First-principles data

## La2PtI2 (R-3m)
rev-vdW-DF2 results
ΔE<sub>f</sub>: -1.35 eV atom⁻¹

## CaPb3 (Pm-3m)
anisotropic Eliashberg theory in PBEsol results
T<sub>c</sub> obtained by solving the anisotropic Eliashberg equations: 0.1 K
experimental value: superconducting temperature 0.65 K (L1_2)

## Y<sub>2</sub>Pa<sub>2</sub>CH<sub>3</sub> (No. 156)
DFT (r2SCAN) results
total magnetic moment per atom: 0.09 μB/atom

## ScCuSrS<sub>3</sub> (No. 63)
DFT (r2SCAN) results
static k value: 17.6

## Na<sub>5</sub>KTe<sub>2</sub>F<sub>2</sub> (No. 123)
DFT (r2SCAN) results
static k value: 11.0

## Ga<sub>2</sub>InSe<sub>3</sub> (No. 12)
r²SCAN+rVV10 with independent particles and HSE06's gap, where absorption reaches 1 per μm results
photon energy at α = 1 × 10⁴ cm⁻¹: 2.11 eV

## Li<sub>4</sub>RbSb<sub>4</sub> (No. 71)
r²SCAN+rVV10 results
atomic volume: 24.0 Å3/atom

## SrLa4Ti4O15 (P-3c1), (11-20) surface
DFT-PBEsol results
surface formation energy: 1.08 J m⁻²

## BaMg2Sn2 (P4/nmm)
DFT (r2SCAN) results
α<sub>sol</sub> (flat surface): 49 %
plasmonic quality factor −ε<sub>1</sub>/ε<sub>2</sub> at 532 nm: 0.00
532 nm reflectivity: 51 %
T<sub>vis</sub> (daylight, 10 nm thick film): 22 %

## SbSI (No. 12)
G0W0@r²SCAN (with r²SCAN's spin-orbit coupling added) results
smallest direct bandgap in single-shot GW (G₀W₀) with spin–orbit effects: 2.09 eV
calculated minimum direct gap minus fundamental gap from G0W0 with spin-orbit coupling: 0.11 eV

## AlGaPd<sub>2</sub>Ta<sub>2</sub> (No. 115)
hybrid DFT (HSE06) results
remark: without LO-TO splitting
highest Γ-point phonon frequency: 311 cm-1

## TlPd<sub>4</sub>Mg<sub>3</sub> (No. 229)
DFT (r2SCAN) results
α<sub>sol</sub> (flat surface): 25 %
plasmonic quality factor −ε<sub>1</sub>/ε<sub>2</sub> at 633 nm: 1.51
633 nm reflectivity: 71 %
T<sub>vis</sub> (daylight, 10 nm thick film): 50 %

## ZnGeAsP (No. 9)
DD-r²SCANH with spin-orbit coupling results
DD-r²SCANH E<sub>g</sub>(min. direct) − E<sub>g</sub>(fundamental): 0.03 eV

## SrS<sub>2</sub> (No. 140)
hybrid DFT (HSE06) results
ΔE<sub>f</sub>: -1.52 eV atom⁻¹

## KSbF<sub>6</sub> (No. 148)
r²SCAN+rVV10 results
ΔE<sub>f</sub>: -2.82 eV atom⁻¹

## Be<sub>2</sub>GeF<sub>6</sub> (No. 5)
r²SCAN+rVV10 results
static k value: 6.5